DFT results

Within CCSD(T)//ωB97X-D3(BJ), the IrO2 + F⁺ + 2e⁻ channel in the electron ionization of gas-phase IrO2F (remark: not checked against measurements; some of this molecule's thresholds have a large triples correction) is found to have a thermochemical threshold at 0 K of 21.39 eV.
A Zn atom (bonded to 5 O; 3.76 Å from the defect) at an O vacancy (charge +2; the missing O was bonded to 4 Zn; nearest metals Zn at 1.9 Å, Zn at 2.0 Å, Zn at 2.1 Å, Zn at 2.5 Å and Zn at 2.9 Å) in amorphous In-Zn oxide (In:Zn = 1:5) was studied in LAK on r2SCAN geometries (remark: such values missed their lab check; a learned potential made the glass), where its electric quadrupole interaction constant C_Q(⁶⁷Zn) equals 13.5 MHz.
Within r2SCAN meta-GGA, an O atom (bonded to 2 In and 1 Zn at 1.90 to 2.19 Å) in non-crystalline InGaZnO4 (melt-quench model no. 2, without defects) (remark: such values missed their lab check; a learned potential made the glass) is found to have a ¹⁷O quadrupolar coupling constant C_Q of 3.83 MHz and an EFG asymmetry parameter η of 0.23.
Within r2SCAN meta-GGA, manganese at a substitutional site (Mn(Si)) in elemental silicon (Si) (net spin moment: 2 μB for charge +1, 3 μB for charge 0) (remark: may be a broken-symmetry spin state; such barriers missed their lab check, and real ones can be far lower) is found to have a Marcus hole-capture barrier, q = 0 of 0.02 eV.